First-principles data

## Li$_{4}$NiV$_{3}$(PO$_{4}$)$_{4}$ (space group #6)
r²SCAN+U results
average Li Bader charge: 0.91 e
average Ni Bader charge: 1.40 e
average V Bader charge: 1.58 e
average P Bader charge: 3.86 e
average O Bader charge: -1.57 e

## FrCdSbTe$_{3}$ (space group #11)
r²SCAN+rVV10 results
average Fr Bader charge: 0.78 e
average Cd Bader charge: 0.55 e
average Sb Bader charge: 0.69 e
average Te Bader charge: -0.67 e

## Nb3N (space group Pnma)
r2SCAN results
average Nb Bader charge: 0.59 e
average N Bader charge: -1.78 e

## Sr$_{6}$Sn$_{2}$ON (space group #225)
r²SCAN+rVV10 results
average Sr Bader charge: 1.34 e
average Sn Bader charge: -2.22 e
average O Bader charge: -1.56 e
average N Bader charge: -2.02 e

## Ca$_{2}$ScAu$_{2}$ (space group #127)
r2SCAN results
average Ca Bader charge: 1.36 e
average Sc Bader charge: 0.93 e
average Au Bader charge: -1.82 e

## MgCoMn$_{3}$O$_{8}$ (space group #12)
r²SCAN+U results
average Mg Bader charge: 1.77 e
average Co Bader charge: 1.46 e

## Y2CoRuZn (space group Imm2)
r2SCAN results
average Y Bader charge: 1.53 e
average Co Bader charge: -0.93 e
average Ru Bader charge: -1.67 e
average Zn Bader charge: -0.47 e

## FeAlO3 (space group Pna21)
r²SCAN+U results
average Fe Bader charge: 1.92 e
average Al Bader charge: 2.58 e
average O Bader charge: -1.50 e

## strontium bismuth tantalum oxide (space group #36)
r²SCAN+rVV10 results
average Sr Bader charge: 1.62 e
average Bi Bader charge: 1.86 e
average Ta Bader charge: 3.06 e
average O Bader charge: -1.27 e

## La$_{2}$Ni$_{2}$Ga$_{3}$ (space group #12)
r2SCAN results
average La Bader charge: 1.22 e
average Ni Bader charge: -0.73 e
average Ga Bader charge: -0.33 e

## CsBaUSe$_{4}$ (space group #63)
r²SCAN+rVV10 results
average Cs Bader charge: 0.78 e
average Ba Bader charge: 1.54 e
average U Bader charge: 1.96 e
average Se Bader charge: -1.07 e

## Cu$_{2}$PtSe$_{4}$ (space group #74)
r2SCAN results
average Cu Bader charge: 0.51 e
average Pt Bader charge: 0.21 e
average Se Bader charge: -0.31 e

## Y2PtAl3 (space group P63/mmc)
r2SCAN results
average Y Bader charge: 1.48 e
average Pt Bader charge: -3.45 e
average Al Bader charge: 0.16 e

## C$_{24}$H$_{22}$N$_{8}$O$_{8}$Zn (space group #2)
r²SCAN+rVV10 results
average Zn Bader charge: 1.40 e
average C Bader charge: 0.24 e
average O Bader charge: -0.75 e
average N Bader charge: -0.76 e
average H Bader charge: 0.22 e

## Hf$_{6}$Fe$_{5}$Co (space group #71)
r2SCAN results
average Hf Bader charge: 1.29 e
average Fe Bader charge: -1.30 e
average Co Bader charge: -1.26 e

## Tl$_{5}$Te$_{2}$Cl (space group #140)
r²SCAN+rVV10 results
average Tl Bader charge: 0.44 e
average Te Bader charge: -0.73 e
average Cl Bader charge: -0.75 e

## β-dinickel diphosphate
r²SCAN+U results
average Ni Bader charge: 1.44 e
average P Bader charge: 3.91 e
average O Bader charge: -1.53 e

## C$_{20}$H$_{14}$Br$_{4}$N$_{6}$O$_{6}$ (space group #2)
r²SCAN+rVV10 results
average C Bader charge: 0.39 e
average H Bader charge: 0.33 e
average O Bader charge: -1.23 e
average N Bader charge: -0.83 e
average Br Bader charge: -0.01 e

## FrCo$_{2}$F$_{6}$ (space group #74)
r²SCAN+U results
average Fr Bader charge: 0.96 e
average Co Bader charge: 1.79 e
average F Bader charge: -0.76 e

## FrCuScF$_{6}$ (space group #74)
r2SCAN results
average Fr Bader charge: 0.96 e
average Cu Bader charge: 1.46 e
average Sc Bader charge: 2.24 e
average F Bader charge: -0.78 e

## Ca2MgCu2 (space group Immm)
r2SCAN results
average Ca Bader charge: 1.29 e
average Mg Bader charge: 0.83 e
average Cu Bader charge: -1.71 e

## La$_{6}$Sb$_{3}$AsSe$_{2}$ (space group #12)
r²SCAN+rVV10 results
average La Bader charge: 1.60 e
average Sb Bader charge: -1.64 e
average As Bader charge: -1.76 e
average Se Bader charge: -1.44 e

## Sn$_{4}$SbAsSe$_{2}$ (space group #10)
r²SCAN+rVV10 results
average Sn Bader charge: 0.74 e
average Sb Bader charge: -0.49 e
average As Bader charge: -0.83 e
average Se Bader charge: -0.82 e

## HfMn (space group Fd-3m)
r2SCAN results
average Hf Bader charge: 0.77 e
average Mn Bader charge: -0.77 e